Calculated properties

| crystal | symmetry | case | method | remark | DOS near E<sub>F</sub> (about ±0.4 eV) [states/eV per atom] |
|---|---|---|---|---|---|
| Zr2CN | P4/mmm | neutral Zr vacancy (next to 4 C and 2 N), 32-atom cell | r²SCAN+SOC | - | 0.211 |
| TiTaGe<sub>2</sub>Si<sub>2</sub> | #22 | - | LDA | - | 0.314 |
| Ni4AuCuSn2 | R-3m | Cd substituting for Sn, 1 in 8 | LDA | - | 0.586 |
| ZrMoS<sub>4</sub> | #187 | As<sub>S</sub> (next to 3 Zr), 25% As | PBE+D3(BJ) | - | 0.285 |
| La<sub>2</sub>Pd<sub>3</sub>PtGa<sub>3</sub>Al<sub>3</sub> | #156 | - | revTPSS | - | 0.428 |
| Ti<sub>2</sub>InN | #194 | O<sub>N</sub>, 1 in 8 | PBEsol | - | 0.528 |
| Pb<sub>4</sub>C<sub>3</sub>Ge | #115 | - | LAK | doubtful: the average over energy may be far from the value at the Fermi level itself, and can even change the other way | 0.201 |
| Ni2TlS2 | I4/mmm | neutral Tl vacancy, 25-atom cell | LDA | - | 0.984 |
| B2 ScAl | Pm-3m | Zr substituting for Sc, 1 in 16 | PBEsol | - | 0.516 |
| YRu<sub>2</sub>Si<sub>2</sub> | #139 | - | r²SCAN+SOC | - | 0.441 |
| Al<sub>2</sub>Cu | #164 | Sn<sub>Al</sub>, 1 in 18 | PBE | - | 0.263 |
| Al (aluminum) | #225 | Pb<sub>Al</sub>, 3.7% Pb | PBE | - | 0.452 |